DFT results

| formula | symmetry | system | functional | remark | result |
|---|---|---|---|---|---|
| La<sub>3</sub>Sn<sub>4</sub> | Cmcm | - | DFT (r2SCAN) | - | ΔH<sub>f</sub> -0.86 eV atom⁻¹ |
| V2InC | P63/mmc | - | DFT (r2SCAN) | - | ΔH<sub>f</sub> -0.44 eV atom⁻¹ |
| CuIn<sub>2</sub>Se<sub>4</sub>(211) surface | I-4 | - | r2SCAN+rVV10 | perhaps lowered by a distortion | γ<sub>surf</sub> 0.49 J m⁻² |
| Sr<sub>2</sub>ZrN<sub>2</sub> | P-3m1 | - | vdW-DF-cx | - | average volume per atom 19.2 Å³ per atom |
| DyPtBi | F-43m | - | DFT (r2SCAN) | - | ΔH<sub>f</sub> -1.19 eV atom⁻¹ |
| Ag2SnSe2S | Cmc21 | (100) surface | HSE06, as a correction to r2SCAN+rVV10 | - | HSE06 ionization potential of the most stable surface 5.77 eV; HSE06 electron affinity 4.86 eV |
| chalcopyrite TlCuS2 | I-42d | - | r2SCAN with spin-orbit coupling | - | signed inversion gap at the r2SCAN level (positive if normal, negative if inverted) -0.66 eV |
| Gd4Si3S12 | P21/c | - | DFT (r2SCAN) | - | K<sub>0</sub> 36 GPa |
| La<sub>3</sub>SnO<sub>6</sub> | R-3 | - | hybrid DFT (HSE06) | - | calculated bandgap 3.34 eV |
| Nb<sub>5</sub>V<sub>2</sub>(103) surface | I4/mmm | - | DFT (r2SCAN) | - | γ<sub>surf</sub> 2.33 J m⁻² |
| Zr<sub>5</sub>S<sub>2</sub>(20-1) surface | C2/c | - | r2SCAN+rVV10 | - | γ<sub>surf</sub> 1.63 J m⁻² |
| Ni2N | Pnnm | (101) surface | DFT (r2SCAN) | - | work function 4.93 eV |